DFT results

Compound & Case & Method & Remark & Result \\
\hline
vapor-phase conversion of RhCl(CO)$_2$ and BH$_3$ into RhH(CO)$_2$ and BH$_2$Cl by exchange of ligands & - & ωB97X-D3(BJ) & - & distance between the newly bonded Rh and H atoms in the first product 1.52 Å; MBO of the newly formed Rh–H bond in product 1 0.92; net atomic charge of Rh in the first product by Hirshfeld partitioning 0.08 e \\
gaseous RhH(CO)2⁻ & doublet, anion of: dicarbonylhydridorhodium & ωB97X-D3(BJ) & - & Rh–H separation 1.694 Å; min. Rh-C distance (centre to ligand) 1.826 Å; longest center-to-ligand Rh–C distance 1.881 Å; angle subtended at Rh by two C atoms 101 °; min ∠C-Rh-H 93 °; ∠(C–Rh–H)_max 166 ° \\
reaction intermediate along the gas-phase insertion pathway from RhH(CO)$_4$ and SiH$_2$ to Rh(SiH$_3$)(CO)$_4$ & singlet, with both the old and the new bonds & ωB97X-D3(BJ) & - & rhodium–hydrogen distance for the bond that the reaction cleaves 1.87 Å; rhodium-hydrogen bond order from Mayer analysis for the bond that the reaction breaks 0.37; Rh–Si separation for the bond created by the reaction 2.86 Å; Rh-Si Mayer bond order (bond formed by the reaction) 0.44; Si–H separation for the bond created by the reaction 1.63 Å; Si-H Mayer bond order (bond formed by the reaction) 0.55 \\
gaseous RhHCl2 & name: dichlorohydridorhodium & ωB97X-D3(BJ) & a ground state's spin is unsure & Rh–H separation 1.510 Å; distance from central Rh to ligand Cl 2.195 Å; angle subtended at Rh by two Cl atoms 177 °; min ∠Cl-Rh-H 87 °; ∠(Cl–Rh–H)_max 97 ° \\
gas-phase ligand exchange Rh(CH2CHCHCH2)Cp + AlH3 → RhH(CH2CHCHCH2) + AlH2Cp & - & ωB97X-D3(BJ) & - & distance between the newly bonded Rh and H atoms in the first product 1.59 Å; MBO of the newly formed Rh–H bond in product 1 0.90; net atomic charge of Rh in the first product by Hirshfeld partitioning 0.24 e; d(Al–C) of the new bond in the second product 2.23 Å; Mayer bond order of the new Al-C bond in the second product 1.88; Hirshfeld charge of the aluminum atom in the second product 0.40 e \\